Calculated properties

SOGGA11 predicts that BaV2P2 [I4/mmm] has a formation energy of -1.00 eV atom⁻¹.

r2SCAN predicts that ZnSbP [I212121] has a formation energy of -0.07 eV atom⁻¹.

rMS-RPBEl predicts that AlGaTaTi [Pmmm] has a formation energy of -0.34 eV atom⁻¹.

LDA gives In3Mg2Rh [R-3m] a formation energy of -0.15 eV atom⁻¹.

PET-OMat-S (machine-learned potential) gives Li2GeTe3 [Imm2] a formation energy of -0.52 eV atom⁻¹.

MS1 gives CdHg3ZnS5 [R3m] a formation energy of -0.34 eV atom⁻¹.

PBEsol gives In3GaAs3P [R3m] a formation energy of -0.19 eV atom⁻¹.

PET-OMAD-S (machine-learned potential) predicts that K2PdH6 [Fm-3m] has a formation energy of -0.29 eV atom⁻¹.